Calculated properties

According to DFT (r2SCAN), TiAlN2 (No. 156) has a near-Fermi-level density of states (DOS, window half-width ≈ 0.4 eV) of 0.434 states/eV per atom.

According to r2SCAN+D3(BJ), C4H6N2Te2Ge (Pmmn) (at 4 GPa) has a d_max from Ge to its first coordination shell of 1.915 angstrom and a ΔV/V of -22.46 %.